First-principles data

PtCoO₂(0001) (R3̄m)/SrCaGe(001) (Pnma) | r²SCAN+rVV10 | minimum distance across the interface d_min 2.42 Å | interfacial dipole energy 2.85 eV
Pnma NiSi(111) on R-3m KSmS2(10-14) | r²SCAN+rVV10 with HSE06 band edges (remark: this method failed a lab check: a barrier's change between two metals on one substrate; 4f levels left out) | Schottky barrier Φn 1.24 eV | Schottky barrier Φp 1.85 eV
Ir(001) on SnO2-ended BaSnO3(001) (cubic perovskite structure) | r²SCAN+rVV10 | interfacial distance 2.08 Å
ScB₂ on a BAs(001) substrate | r²SCAN with HSE06 band edges (remark: this method failed its lab check) | Schottky barrier Φn 0.99 eV | Schottky barrier Φp 0.77 eV
VNi3 on AlN(0001) | r2SCAN meta-GGA | interface energy per unit area 2.81 J/m^2
TaSi2 on Si(110), with segregated Se | r2SCAN meta-GGA | interface energy per unit area 1.42 J/m^2
MoO₂(100) (P4₂/mnm)/Zn(0001) (P6₃/mmc) | r²SCAN+rVV10 | W_sep 0.67 J/m^2 | minimum distance across the interface d_min 2.14 Å | work function difference (film minus the substrate) 1.94 eV
GaN–a-Ge₀.₉Zn₀.₁O₁.₉ interface | r²SCAN with hybrid band edges (remark: a learned potential made the glass) | hole barrier height 2.011 eV